Interstitial Li in beta-Si3N4 (P63/m) (charge +1) was studied in PBEsol (partly with r2SCAN force constants) + T-matrix (remark: not checked against measurements; the defect's scattering is probably a little low; a weak resonance can come from the cell's size; this method makes the pure crystal's conductivity far too high; rough, as an atom is too loosely held to be harmonic), where its resonant frequency of phonon–defect scattering equals 2.9 THz.
A Sb_Si center in c-elemental silicon (charge +1) was studied in PBEsol (partly with r2SCAN force constants) + T-matrix (remark: not checked against measurements), where its resonant frequency of phonon–defect scattering equals 2.5 THz.
Within HSE06 (partly with r2SCAN force constants) + T-matrix, an Y_C center in 4H-carborundum (P6_3mc) (4H polytype, quasi-cubic (k) C site, charge +3, Y relaxed off the site, like an interstitial beside a vacancy) (remark: not checked against measurements; the defect's scattering is probably a little low; a weak resonance can come from the cell's size; from a small supercell, whose images affect the defect strongly) is found to have a resonant frequency of phonon–defect scattering of 3.9 THz.
Within r2SCAN + T-matrix, Ga on C's site in C (Fd-3m) (charge -1) (remark: not checked against measurements) is found to have a resonant frequency of phonon–defect scattering of 8.4 THz.
Interstitial Zn in wurtzite AlN (P63mc) (neutral) was studied in PBEsol (partly with r2SCAN force constants) + T-matrix (remark: not checked against measurements), where its resonant frequency of phonon–defect scattering equals 2.5 THz.
Within r2SCAN + T-matrix, a Se_O center in IGZO (ZnInGaO4) (R3m) (ordered model, (1 Ga + 3 Zn)-coordinated O site, neutral) (remark: not checked against measurements; the real, disordered material conducts heat much less well) is found to have a resonant frequency of phonon–defect scattering of 2.1 THz.
Within r2SCAN + T-matrix, a Ti_B center in boron nitride (BN) (F-43m) (charge +1) (remark: not checked against measurements; the defect's scattering is probably a little low; a weak resonance can come from the cell's size) is found to have a resonant frequency of phonon–defect scattering of 6.7 THz.
Within PBEsol (partly with r2SCAN force constants) + T-matrix, a Br_Ge center in germanium-I (charge +1) (remark: not checked against measurements; rough, as its electronic state depends on the k-points; the host's gap nearly or wholly closes in this functional) is found to have a resonant frequency of phonon–defect scattering of 1.3 THz.
A Li_In center in cubic indium monoarsenide (F-43m) (charge -2) was studied in r2SCAN + T-matrix (remark: not checked against measurements; the defect's scattering is probably a little low; a weak resonance can come from the cell's size; the change in the bonds probably reaches beyond the atoms calculated; the host's gap nearly or wholly closes in this functional), where its resonant frequency of phonon–defect scattering equals 2.4 THz.
Within r2SCAN + T-matrix, an Al_Ga center in wurtzite gallium mononitride (neutral) (remark: not checked against measurements) is found to have a resonant frequency of phonon–defect scattering of 7.6 THz.
An Au_Al center in alpha-aluminum(III) oxide (R-3c) (charge +2) was studied in PBEsol (partly with r2SCAN force constants) + T-matrix (remark: not checked against measurements; the defect's scattering is probably a little low; a weak resonance can come from the cell's size), where its resonant frequency of phonon–defect scattering equals 4.0 THz.
A Nb_Si center in zincblende Ge0.5Si0.5 (F-43m) (ordered model, charge -1, 2 unpaired electrons) was studied in PBEsol (partly with r2SCAN force constants) + T-matrix (remark: not checked against measurements; leaves out scattering by the defect's spin or reorientation; from a small supercell, whose images affect the defect strongly; the real, disordered material conducts heat much less well), where its resonant frequency of phonon–defect scattering equals 1.7 THz.